Simulation summary

HSE06 on r2SCAN geometries run on amorphous In-Zn mixed oxide with a molar In-to-Zn ratio of 1:5, Zn atom (bonded to 4 O; 3.65 Å from the defect) at an O vacancy holding one H (charge -1; as H on metal; the missing O was bonded to 4 Zn; nearest metals Zn at 1.9 Å, Zn at 1.9 Å, Zn at 2.0 Å, Zn at 2.5 Å and In at 3.0 Å) (remark: such values missed their lab check; a learned potential made the glass; it may ionize in a larger cell; metals trap two of the electrons, and in HSE06 such forms are almost never as stable as charge +1) finished: quadrupole coupling C_Q of ⁶⁷Zn = 16.0 MHz
rev-vdW-DF2 run on dissociation of adsorbed CH2C(CH)CH2 into adsorbed CH2C(CH)CH and H on the Al/Ru-terminated RuAl(110) surface finished: C-H distance in the transition state (breaking bond) = 1.61 Å, magnitude of the transition state's imaginary frequency (rigid slab) = 846 cm-1, net Bader charge on the adsorbate in the transition state = -1.26 e, zero-point correction to the forward barrier = -0.15 eV